[DFT (r2SCAN)] Al (P-62m): incompressibility = 86 GPa; vs experiment: Al (phase not stated): bulk modulus = 76.4 GPa (298 K, cubic, from single-crystal elastic constants)
[r²SCAN+rVV10] HfSnTe4 (Cmc21): C11 = 83.5 GPa, C12 = 14.5 GPa, C13 = 14.1 GPa, C22 = 28.0 GPa, C23 = 13.3 GPa, C33 = 64.1 GPa
[DFT (r2SCAN)] ordered PdGa0.5Al0.5 (P21): plasma frequency = 4.30 eV, root-mean-square Fermi velocity = 6.48 ×10⁵ m/s, ρλ = 18.0 ×10⁻¹⁶ Ω m², minimum plasma energy ħω_p = 4.21 eV, largest intraband plasma frequency = 4.38 eV, figure of merit ρλ along the optimal transport axis = 17.4 ×10⁻¹⁶ Ω m²
[DFT (r2SCAN)] Ca8Pd2Al (C2/m): electric field gradient Vzz at Pd = -2.02 ×10²¹ V/m², electric field gradient asymmetry η at the palladium nucleus = 0.16, modulus of the palladium nuclear quadrupole coupling e²Qq/h = 32.2 MHz, highest-frequency Pd NQR line = 9.62 MHz, electric field gradient Vzz at Al = -0.40 ×10²¹ V/m², electric field gradient asymmetry η at the aluminum nucleus = 0.71